{"compound": "AlB2-type MgB2", "space_group": "P6/mmm", "system": "Cd substituting for Mg, 1 in 8", "method": "PBE+D3", "remark": "doubtful: it includes the strain energy of another functional's geometry", "ΔE_sub [eV]": 2.13}
{"compound": "rhombohedral SnZnAsSb", "space_group": "R3m", "method": "GGA-PBEsol", "remark": "doubtful", "density of states within about 0.2 eV of the Fermi energy [states/eV per atom]": 0.056}
{"compound": "trigonal Zn2SrAsSb", "space_group": "P3m1", "system": "(11-20) face, film thickness 6.5 Å", "method": "MACE-MPA-0 (machine-learned potential)", "specific surface energy [J/m2]": 0.51}
{"compound": "orthorhombic Ti2HfN3", "space_group": "Immm", "method": "PET-MAD-S 1.6 (machine-learned potential)", "mean atomic volume [Å3/atom]": 10.3}
{"compound": "molysite (FeCl3)", "space_group": "R-3", "method": "r2SCAN+rVV10", "remark": "not the ground state", "largest local magnetic moment (spin contribution) [μB]": 3.990, "observed": "ordered moment 4.3 μB (for Fe, 4.2 K)"}
{"compound": "orthorhombic AlGaN2", "space_group": "Pmn21", "system": "(100) face, film thickness 4.7 Å", "method": "PET-OMat-S (machine-learned potential)", "specific surface energy [J/m2]": 2.02}
{"compound": "monoclinic GaAlO3", "space_group": "C2/m", "system": "(001) surface, 11.0 Å film", "method": "SCAN", "remark": "doubtful: it includes the strain energy of another functional's geometry", "specific surface energy [J/m2]": 2.34}
{"compound": "CdSiAs2", "system": "(11-20)-cut slab, roughly 8 angstroms thick, using the ordered phase's crystallographic axes, outermost arsenic atoms replaced by bismuth", "method": "PBE+D3(BJ)", "E_vac − E_VBM [eV]": 4.41}
{"compound": "tetragonal SnNa4S4", "space_group": "P-421c", "system": "(001) face, film thickness 10.5 Å", "method": "HSE06@PBE", "E_vac − E_VBM [eV]": 6.64}
{"compound": "trigonal Mo2S2TeSe", "space_group": "P3m1", "system": "neutral V_Se defect (site 2 of 2), 36-atom simulation cell, with respect to the elemental phases", "method": "MACE-MPA-0 (machine-learned potential)", "remark": "doubtful: it includes the strain energy of another functional's geometry", "E_f [eV]": 2.32}
{"compound": "orthorhombic YLaTe6", "space_group": "Amm2", "system": "two-dimensional crystal, 1-layer-thick film", "method": "PBE+D3(BJ)", "density of states within about 0.2 eV of the Fermi energy [states/eV per atom]": 0.227}
{"compound": "rhombohedral Ga2In3As3Sb2", "space_group": "R3m", "system": "(11-20) face, film thickness 6.6 Å", "method": "SCAN", "E_vac − E_VBM [eV]": 4.99}